Calculated properties

Crystal	Symmetry	Case	Method	Result
HfVTa2Ge2	I4mm	-	DFT (PBEsol)	bulk modulus B_0 168 GPa
MgC2 (magnesium acetylide)	P42/mnm, tetragonal	Mg-site Te, on 1 of 8 sublattice sites	HSE06 hybrid DFT	unit cell dimension a 4.010 Å; lattice parameter c 4.950 Å; average bond length at the dopant site (2 nearest neighbors) 2.290 Å; volume change per atom 4.443 %
FeIn2Se4 (iron indium selenide)	I-42m, tetragonal	Fe-site Zn, on 1 of 5 sublattice sites	r2SCAN meta-GGA	substitutional energy -1.08 eV
Pd4Au5	-	(001)-oriented film, thickness ≈ 12 Å, indexed as {100} in the underlying cubic cell, Cu substituted for the outermost Au	HSE06 hybrid DFT	theoretical band gap E_g 0.00 eV